DFT results

Ag2ZnSnS3Te (No. 8), 67% unlike-species pairs, Cm ordering / r2SCAN / energy relative to the Cm ordering with 100% unlike pairs: 23.67 meV atom⁻¹